Calculated properties

m-phase HfO2(001) on an amorphous SiO2 layer, Si atom (bonded to 3 O at 1.64 to 1.69 Å and 1 N at 1.67 Å; bonded to the added N; 0.6 Å into the amorphous SiO2 from the interface) at an O vacancy with added N (charge -1; 0.3 Å into the monoclinic HfO2 from the interface) in a stack | HSE06 ΔSCF (remark: atoms' shifts narrowly missed their lab check; one small model of the interface; the frozen core made Si's shifts 12% too large in test molecules) | core-level Si 2p binding-energy shift (relative to the mean line inside the amorphous SiO2 without the defect): -1.70 eV
SiO2 with an underlying Si3N4 layer, Si atom (bonded to 1 O at 1.65 Å, 2 N at 1.72 to 1.73 Å and 1 Si at 2.30 Å; 1.4 Å from the defect's centre; 1.2 Å into the amorphous Si3N4 from the interface) at an O vacancy (charge 0; 0.2 Å into the amorphous SiO2 from the interface) in a stack | r²SCAN ΔSCF on HSE06 geometries (remark: atoms' shifts narrowly missed their lab check; one small model of the interface; the frozen core made Si's shifts 12% too large in test molecules) | core-level Si 2p binding-energy shift (relative to the same atom without the defect): -0.77 eV